Calculated properties

We ran PET-OMat-S (machine-learned potential) on AlInNSb in P3m1 and found that its average volume per atom is 22 Å^3/atom.
We ran SCAN on Si3Ge in P-4m2 and found that its average volume per atom is 21 Å^3/atom.
When ordered Cd₀.₅Zn₀.₅Se₀.₅Te₀.₅ in P3m1 is calculated with Stillinger-Weber (force field), the average volume per atom is 28 Å^3/atom.
When ordered GaSb₀.₇₅As₀.₂₅ in P4̄3m is calculated with PET-MAD-S 1.6 (machine-learned potential), the average volume per atom is 27 Å^3/atom.
When Mo3Al in Immm is calculated with EAM (force field), the average volume per atom is 16 Å^3/atom.
We ran PET-OMat-S (machine-learned potential) on zinc tin nitride (ZnSnN₂) in P6̄m2 and found that its average volume per atom is 13 Å^3/atom.
We ran r²SCAN on Sn3SiSSe7 in P1 and found that its average volume per atom is 31 Å^3/atom.
We ran GGA-PBE on GaAlSb2 in Cm and found that its average volume per atom is 30 Å^3/atom.
When BiCaS₂F in P4/nmm is calculated with PBE+D3(BJ), the average volume per atom is 21 Å^3/atom.
We ran GGA-PBEsol on TiHfN in Cmmm and found that its average volume per atom is 14 Å^3/atom.
We ran SevenNet-0 (machine-learned potential) on InScLa₂O₆ in P2₁/c and found that its average volume per atom is 14 Å^3/atom.
When Pb6TeS2Se3 in Cm is calculated with r²SCAN, the average volume per atom is 31 Å^3/atom.